compound; space group; system; theory; remark; result
GaN; -; Ag-on-Ga substitution, charge -2, no free-carrier scattering, averaged over directions; PBEsol (partly with r2SCAN force constants) + T-matrix and Boltzmann transport; "the same calculation in r2SCAN missed its lab check on dopants that give free carriers; the defect's scattering is probably a little low"; "number density of defects degrading the 300 K lattice thermal conductivity by 10% 2.9e+18 cm⁻³; number density of defects degrading the 300 K lattice thermal conductivity by 50% 5.4e+19 cm⁻³"
BeTe; F-43m; slip by 1/2[1-10] on (111), in the glide set; PBEsol on r2SCAN geometries; not checked against measurements; unstable SFE with out-of-plane relaxation only 2772 mJ/m²
hydroxylated α-cristobalite SiO2(101) (4.9 single silanols/nm²) after adsorption of 4.9 HCl/nm²; -; 1.63 nm² cell; r2SCAN+rVV10; -; shift of the vacuum level from the unmodified surface, relative to the potential deep in the slab 1.02 eV
clean Mo(110) surface; -; "surface Mo atom (bonded to 10 Mo, and to 2 C of the adsorbate; 0.1 Å above the adsorbate-free surface's top heavy atom; one of 2 alike) beside intact adsorbed hexafluoroacetylacetone (enol), coverage 0.89 per nm²"; r2SCAN ΔSCF on r2SCAN+rVV10 geometries; its lab check passed, but had no case like this; "BE(Mo 3d5/2) relative to the Fermi edge with single-line experimental calibration 227.65 eV; Mo 3d5/2 binding energy shift relative to the substrate peak -0.25 eV; initial-state contribution to the Mo 3d5/2 core-level shift relative to the substrate peak -0.19 eV; Mo 3d5/2 XPS shift due to final-state effects, measured from the substrate's own peak -0.06 eV"